Calculated properties

Crystal, Symmetry, System, Method, Remark, Result
Ga4TeSe2S, "P3m1, no. 156", -, PET-MAD-S 1.6+D3(BJ) (machine-learned potential), -, lowest optical phonon at the zone centre (negative if imaginary) 18.65 cm⁻¹
Al8Ni3Ti, "C222, no. 21", -, EAM (force field), doubtful: it relaxed to a cell whose proportions differ from the given one's by over 8%, lowest optical phonon at the zone centre (negative if imaginary) -52.57 cm⁻¹
aluminium nitride, -, -1% (0001) biaxial strain, GGA-PBE, -, lowest optical phonon at the zone centre (negative if imaginary) 233.4 cm⁻¹
Cs4P2S5, Cm, -, PET-OMat-S (machine-learned potential), -, lowest optical phonon at the zone centre (negative if imaginary) 14.35 cm⁻¹
molybdenum(IV) selenide, -, "free-standing 2D crystal, fixed MoS2 cell", GGA-PBE, -, lowest optical phonon at the zone centre (negative if imaginary) 165.3 cm⁻¹
CaSrNF, R3m, -, GGA-PBEsol, -, lowest optical phonon at the zone centre (negative if imaginary) 123.7 cm⁻¹; mean electronic relative permittivity 4.628; long-wavelength refractive index (mean over directions) 2.151
corundum-type In2O3, R-3c, +2% biaxial strain in the (0001) plane, PET-OMAD-S (machine-learned potential), -, lowest optical phonon at the zone centre (negative if imaginary) 121.4 cm⁻¹
ReSeTe, -, "free-standing 2D crystal, fixed WSeTe cell", GGA-PBEsol, -, lowest optical phonon at the zone centre (negative if imaginary) 98.50 cm⁻¹
BiMg, "P-6m2, no. 187", "+2% (0001) biaxial strain, out-of-plane dimension fixed", DFT-LDA, -, lowest optical phonon at the zone centre (negative if imaginary) 112.5 cm⁻¹
Rb3PBr6, "Fm-3m, no. 225", -, SevenNet-0 (machine-learned potential), -, lowest optical phonon at the zone centre (negative if imaginary) -34.97 cm⁻¹
Pt5Fe, "P-3m1, no. 164", -, EAM (force field), -, lowest optical phonon at the zone centre (negative if imaginary) 37.26 cm⁻¹
NiFe2Cr2, "Fmm2, no. 42", -, PET-OMat-S (machine-learned potential), -, lowest optical phonon at the zone centre (negative if imaginary) 21.49 cm⁻¹
ordered Hf0.25Zr0.75N, "Cmmm, no. 65", -, vdW-DF-C09, -, lowest optical phonon at the zone centre (negative if imaginary) 138.3 cm⁻¹
cubic trilithium bismuthide, "Fm-3m, no. 225", +1.2% (001) biaxial strain, GGA-PBE, -, lowest optical phonon at the zone centre (negative if imaginary) 152.0 cm⁻¹
GeBi2Te4, R-3m, -, rVV10, -, lowest optical phonon at the zone centre (negative if imaginary) 14.87 cm⁻¹
PbSi2C3, P3m1, at 1.5 GPa, PET-OMat-S (machine-learned potential), -, lowest optical phonon at the zone centre (negative if imaginary) 102.4 cm⁻¹
CuAu-ordered In0.5Ga0.5Sb, -, -, GGA-PBE, -, lowest optical phonon at the zone centre (negative if imaginary) 43.21 cm⁻¹
ZnLa2P2Te, P-6m2, "+1.5% biaxial strain in the (0001) plane, other dimensions held", GGA-PBE, -, lowest optical phonon at the zone centre (negative if imaginary) 32.82 cm⁻¹
In4Sb3P, P-43m, -1.5% uniaxial strain along [110], MACE-MPA-0+D3(BJ) (machine-learned potential), -, lowest optical phonon at the zone centre (negative if imaginary) 37.84 cm⁻¹
Cr4ZnCoO8, "F-43m, no. 216", -, rigid-ion Morse (force field), -, lowest optical phonon at the zone centre (negative if imaginary) 161.2 cm⁻¹
VCoO4, "Cmmm, no. 65", -, PET-OMat-S (machine-learned potential), -, lowest optical phonon at the zone centre (negative if imaginary) -212.8 cm⁻¹
HfPt3Si4, Pm, -, PET-OMAD-S (machine-learned potential), -, lowest optical phonon at the zone centre (negative if imaginary) 52.86 cm⁻¹
Ca2AsBr, "P-6m2, no. 187", -, optB88-vdW, -, lowest optical phonon at the zone centre (negative if imaginary) 73.32 cm⁻¹
L12 Au3Ni, Pm-3m, -, EAM (force field), -, lowest optical phonon at the zone centre (negative if imaginary) 82.92 cm⁻¹
indium(II) telluride, "P-6m2, no. 187", +1.5% (0001) biaxial strain, PBE+D3(BJ), -, lowest optical phonon at the zone centre (negative if imaginary) 20.34 cm⁻¹
rutile titanium(IV) oxide, "P42/mnm, no. 136", +1% uniaxial strain parallel to [001], Buckingham (force field), -, lowest optical phonon at the zone centre (negative if imaginary) 144.0 cm⁻¹
ordered Hf0.5Zr0.5O2, "P-4m2, no. 115", +1% (001) biaxial strain, GGA-PBEsol, -, lowest optical phonon at the zone centre (negative if imaginary) 72.29 cm⁻¹; mean electronic relative permittivity 5.377
L12 Ni3Pd, -, -, PET-OMat-S (machine-learned potential), -, lowest optical phonon at the zone centre (negative if imaginary) 164.1 cm⁻¹
Al7Sn, "P4/mmm, no. 123", -, GGA-PBEsol, -, lowest optical phonon at the zone centre (negative if imaginary) 82.79 cm⁻¹
NbTaLi2O6, "R-3, no. 148", -, MACE-MPA-0 (machine-learned potential), -, lowest optical phonon at the zone centre (negative if imaginary) -115.9 cm⁻¹
Cd3Y, "Fm-3m, no. 225", -, PW91, -, lowest optical phonon at the zone centre (negative if imaginary) 91.07 cm⁻¹
InGaAl2Se6, P-3m1, -, GGA-PBEsol, -, lowest optical phonon at the zone centre (negative if imaginary) 27.71 cm⁻¹